Calculated properties

Compound, Symmetry, Functional, Calculated Eg [eV]
orthorhombic ordered TaSi₀.₅Ge₀.₅, "Pmm2, #25", PW91+SOC, 0.00